First-principles data

At the GGA-PBEsol level, HgSnS₂ [R3̄m, rhombohedral] (remark: without LO-TO splitting) shows a highest optical phonon frequency at Γ of 219 1/cm. At the N12 level, SnCd₄Se₄Te [R3m, rhombohedral] shows a DOS within ~0.2 eV of EF of 0.135 states/eV per atom. According to HSE12s, ordered Cs₀.₅Na₀.₅MgAs₀.₇₅P₀.₂₅ [I4mm, tetragonal] (under an applied pressure of 2 GPa) has a calculated minimum direct band gap of 1.678 eV. At the r2SCAN+SOC level, Ca₄LaYN₄ [P2/m, monoclinic] shows a calculated bandgap of 0.0 eV. According to r2SCAN0, SnGeSi6 [Cm] has a calculated bandgap of 1.6 eV. At the PET-OMat-S (machine-learned potential) level, MoRhNi [P6₃/mmc, hexagonal] (using the TaRhNi cell parameters) (remark: without LO-TO splitting) shows a highest optical phonon frequency at Γ of 219 1/cm. According to GGA-PBEsol, NbMoSi₄ [C2/m, monoclinic] (under an applied pressure of 3 GPa) has a calculated bandgap of 0.0 eV. At the GGA-PBEsol level, ordered Cs₁.₅Rb₀.₅LiP [Pm, monoclinic] shows a polycrystalline shear modulus in the Voigt-Reuss-Hill approximation of 6.14 GPa, an aggregate Young's modulus Y (VRH) of 16.36 GPa, an isotropic Poisson ratio (VRH) of 0.332, an isotropic aggregate VP of 2.629 km/s and a shear sound speed (polycrystalline) of 1.320 km/s. At the GGA-PBEsol level, NbMoSi [Ima2, orthorhombic] shows a minimum optical phonon frequency ω_min at the Γ point (imaginary modes negative) of 148.4 1/cm, an EPC constant λ of 0.626 and an electronic mean free path ℓ at 300 K of 3.023 nm. At the r2SCAN+D3(BJ) level, ordered AlTeCl₀.₅Br₀.₅ [Cm, monoclinic] shows a formation energy per atom of -1.0 eV atom⁻¹. According to DD-RSH-CAM, BaB₂GeO₆ [R3̄, rhombohedral] (+0.75% [0001] uniaxial strain) has a calculated minimum direct band gap of 8.869 eV. According to HSE, Mo4Ru3Al [P4/mmm] (on the lattice of Ta4Ru3Al) has a DOS within ~0.2 eV of EF of 0.602 states/eV per atom.